Simulation summary

1. cubic ordered In0.75Al0.25As in #215, lead-on-aluminum substitution (Pb(Al)), chemically ordered alloy: DD-RSH-CAM (remark: this charge state isn't settled) d_min(Pb–As), q = +1 2.69 angstrom, Pb off-site displacement, q = +1 0.01 angstrom